WC predicts that Ni<sub>3</sub>AuC (Pm-3m, No. 221) has a density of electronic states g(E) within roughly 0.2 eV on either side of the Fermi level of 1.044 states/eV per atom and a largest local magnetic moment (spin contribution) of 0.000 μB.
TASK predicts that ScHfCoNi (F-43m, No. 216) has a density of electronic states g(E) within roughly 0.2 eV on either side of the Fermi level of 0.718 states/eV per atom and an average electron speed at the Fermi level of 4.773 10⁵ m/s.
LDA (VWN) gives Cu<sub>6</sub>Pb (R-3m, No. 166) a density of electronic states g(E) within roughly 0.2 eV on either side of the Fermi level of 0.307 states/eV per atom.
optB88-vdW predicts that In5AsSb4 (R3m) (+4.5% biaxial strain in the (0001) plane) has a density of electronic states g(E) within roughly 0.2 eV on either side of the Fermi level of 0.105 states/eV per atom, an energy relative to the unstrained structure of 31.89 meV atom⁻¹ and an avg. in-plane stress (+ = tension) of 2.953 GPa.
r2SCAN+SOC gives Ca<sub>5</sub>Cd (C2/m, No. 12) a density of electronic states g(E) within roughly 0.2 eV on either side of the Fermi level of 0.977 states/eV per atom.
AM05 gives AuAgPd<sub>2</sub>In<sub>2</sub> (P3m1, No. 156) (ε<sub>biax</sub> = +3% in the (0001) plane, all other strains zero) a density of electronic states g(E) within roughly 0.2 eV on either side of the Fermi level of 0.398 states/eV per atom.
r2SCAN predicts that Ir<sub>4</sub>AgCu (Amm2, No. 38) (+2.4% axial strain in the [010] direction) has a density of electronic states g(E) within roughly 0.2 eV on either side of the Fermi level of 1.198 states/eV per atom, an energy relative to the unstrained structure of 6.135 meV atom⁻¹ and an applied uniaxial stress (σ > 0 for tension) of 4.931 GPa.
r2SCAN predicts that Ta<sub>4</sub>VWMn<sub>2</sub> (P4/mmm, No. 123) (+2% equibiaxial strain in (001)) has a density of electronic states g(E) within roughly 0.2 eV on either side of the Fermi level of 0.721 states/eV per atom, an energy relative to the unstrained structure of 16.49 meV atom⁻¹ and an avg. in-plane stress (+ = tension) of 8.056 GPa.